DFT results

When Os2La5O12 (C2/m, no. 12) is calculated with DFT-r2SCAN, the number of electrons in occupied 2p states per O atom is 4.8 and the normalized first moment of the occupied O 2p projected density of states about the VBM is -3.78 eV.

We ran DFT-r2SCAN on Li3GaGeO5 (Pna21) and found that its number of electrons in occupied 4p states per Ge atom is 1.0, its normalized first moment of the occupied Ge 4p projected density of states about the VBM is -3.24 eV, its number of electrons in occupied 2p states per O atom is 5.1 and its normalized first moment of the occupied O 2p projected density of states about the VBM is -1.80 eV.

When Pd3Ba8P (R-3m, no. 166) is calculated with r2SCAN+rVV10, the number of electrons in occupied 5p states per Ba atom is 6.0, the DOS-weighted average of E − E_F over occupied Ba 5p states is -14.30 eV, the number of electrons in occupied 4d states per Pd atom is 9.7, the DOS-weighted average of E − E_F over occupied Pd 4d states is -2.98 eV, the number of electrons in occupied 3p states per P atom is 5.0 and the DOS-weighted average of E − E_F over occupied P 3p states is -2.03 eV.

When Zn3Ba4Ge (Pmm2, no. 25) is calculated with DFT-r2SCAN, the number of electrons in occupied 4p states per Ge atom is 4.3 and the DOS-weighted average of E − E_F over occupied Ge 4p states is -1.37 eV.